| Compound | Symmetry | System | Method | Remark | Result |
|---|---|---|---|---|---|
| monoclinic hafnium(IV) oxide | No. 14 | $\mathrm{H_{i}}$–$\mathrm{W_{Hf}}$ pair, in its lowest form at each charge | HSE06 | the supercell may bias an open shell's anisotropy; not checked against measurements | slope of defect formation energy vs. (001) biaxial tensile strain, charge state +1, Fermi level at VBM 21 meV/%; formation energy change per unit tensile strain under [100] uniaxial stress, q = +1, E$_{F}$ at the valence band maximum 22 meV/% |
| α-aluminum(III) oxide | - | $\mathrm{V_{O}}$–$\mathrm{V_{O}}$ pair, in its lowest form at each charge | HSE06 | the supercell may bias an open shell's anisotropy; not checked against measurements | slope of defect formation energy vs. (001) biaxial tensile strain, charge state +1, Fermi level at VBM 95 meV/%; strain derivative of the defect formation energy for uniaxial stress along [100] (tensile strain positive), charge state +1, E$_{F}$ at the VBM, minimum over defect orientations 22 meV/%; max ∂E$_{form}$/∂ε for [100] uniaxial stress, tension positive, maximum taken over orientations, charge state q = +1, ε$_{F}$ = VBM 53 meV/% |
| β-trisilicon tetranitride | - | $\mathrm{Mn_{Si}}$, in its lowest form at each charge | r²SCAN | the supercell may bias an open shell's anisotropy; not checked against measurements | slope of defect formation energy vs. (001) biaxial tensile strain, charge state -2, Fermi level at VBM -254 meV/%; strain derivative of the defect formation energy for uniaxial stress along [100] (tensile strain positive), charge state -2, E$_{F}$ at the VBM, minimum over defect orientations -111 meV/%; max ∂E$_{form}$/∂ε for [100] uniaxial stress, tension positive, maximum taken over orientations, charge state q = -2, ε$_{F}$ = VBM -26 meV/% |
| monoclinic zirconium(IV) oxide | - | $\mathrm{Ru_{Zr}}$, in its lowest form at each charge | HSE06 | the supercell may bias an open shell's anisotropy; not checked against measurements | slope of defect formation energy vs. (001) biaxial tensile strain, charge state +1, Fermi level at VBM 171 meV/%; formation energy change per unit tensile strain under [100] uniaxial stress, q = +1, E$_{F}$ at the valence band maximum 49 meV/% |
| alpha-quartz silicon(IV) oxide | - | $\mathrm{Pb_{Si}}$, in its lowest form at each charge | r²SCAN | the supercell may bias an open shell's anisotropy; not checked against measurements | slope of defect formation energy vs. (001) biaxial tensile strain, charge state -1, Fermi level at VBM -122 meV/%; strain derivative of the defect formation energy for uniaxial stress along [100] (tensile strain positive), charge state -1, E$_{F}$ at the VBM, minimum over defect orientations -84 meV/%; max ∂E$_{form}$/∂ε for [100] uniaxial stress, tension positive, maximum taken over orientations, charge state q = -1, ε$_{F}$ = VBM 2 meV/% |
| cubic diindium trioxide | - | $\mathrm{Al_{In}}$, in its lowest form at each charge | DD-r²SCAN | the supercell may bias an open shell's anisotropy; not checked against measurements | lowest (most negative or least positive) strain derivative of the formation energy among defect orientations, (001) biaxial tension, charge state +1, Fermi level at the valence band maximum 96 meV/%; (dE_f/dε_∥)_max over orientations, (001) biaxial strain, tension positive, q = +1, E$_{F}$ = E$_{VBM}$ 123 meV/%; strain derivative of the defect formation energy for uniaxial stress along [110] (tensile strain positive), charge state +1, E$_{F}$ at the VBM, minimum over defect orientations 20 meV/%; max ∂E$_{form}$/∂ε for [110] uniaxial stress, tension positive, maximum taken over orientations, charge state q = +1, ε$_{F}$ = VBM 65 meV/% |
| monoclinic InGaZnO$_{4}$ (indium gallium zinc oxide) | No. 10 | $\mathrm{N_{O}}$, with its cations ordered, in its lowest form at each charge | r²SCAN | the supercell may bias an open shell's anisotropy; not checked against measurements | rate of change of formation energy with (001) in-plane biaxial tensile strain at charge 0 3 meV/%; slope of defect formation energy vs. axial tensile strain, uniaxial stress in the [100] direction, q = 0 4 meV/% |
| beta-gallium sesquioxide | No. 12 | $\mathrm{Li_{Ga}}$–$\mathrm{Cl_{O}}$ pair, in its lowest form at each charge | HSE06 | the supercell may bias an open shell's anisotropy; not checked against measurements | slope of defect formation energy vs. (001) biaxial tensile strain, charge state +1, Fermi level at VBM -224 meV/%; formation energy change per unit tensile strain under [100] uniaxial stress, q = +1, E$_{F}$ at the valence band maximum -85 meV/% |